* SbH$_2$Cl$_6$ (space group C2/c): r2SCAN+rVV10 mean Bader charge (Sb) 1.93 e, mean Bader charge (H) 0.35 e, mean Bader charge (Cl) -0.44 e
* MgIn$_2$Ga$_4$ (space group Cmmm): DFT (r2SCAN) states at the Fermi level 0.36 per eV per atom
* BaAu$_2$SnBi (space group I$\bar{4}$m2): r2SCAN+rVV10 formation energy -0.6 eV per atom
* Y2Ni3AgSn4 (space group P-4m2): DFT (r2SCAN) mean interband ε2 from 800 to 2500 nm 26